DFT results

A Zn atom (bonded to 4 O at 1.92 to 2.14 Å) in low-density amorphous InGaZnO4 (5.24 g/cm³) (defect-free, melt-quenched sample 2) was studied in r2SCAN (remark: such values missed their lab check; a learned potential made the glass; the sign means little, as η is near 1), where its quadrupole coupling C_Q of ⁶⁷Zn equals 24.2 MHz and its field-gradient asymmetry η equals 0.99.

a T-phase (P42/nmc) ZrO2 (110) film with 6 layers of metal ions and vacuum on both sides (indices for (a, b, c) = (3.6, 3.6, 5.2) Å, substitutional NH on O sites, 2 per 26 Å² on each side) was studied in LDA on r²SCAN+rVV10 geometries (remark: not checked against measurements; it may have no barrier to the lower form; only metastable), where its surface energy (mean of both faces, relative to the crystal and free NH3 and H2O at 0 K) equals 3.08 J/m², its energy relative to the bulk monoclinic (P21/c) phase and free NH3 and H2O at 0 K equals 902.2 meV per cation and its energy change from the bare film (per O replaced by NH, taking up NH3 and giving off H2O, negative if favorable) equals 0.766 eV.

the reaction Ru(cymene)(chd)* → Ru(chd)* + cymene* on Ru(10-15) (chd: 1,3-cyclohexadiene, cymene: p-cymene) was studied in rev-vdW-DF2 (remark: this method puts whole depositions too far uphill), where its reaction energy (each species adsorbed separately) equals -0.59 eV.

Adsorbed H* on the (111) facet of platinum (Fm-3m, No. 225) (H at the A-type step, bound to 2 step-edge Pt, unreconstructed vicinal (557) surface, terrace width 13.6 Å, one H per 8.3 Å of step length) was studied in PBEsol, where its height above the unrelaxed step edge equals 0.74 Å, its offset from the unrelaxed step edge towards the lower terrace equals 0.37 Å and its shortest H-Pt distance equals 1.75 Å.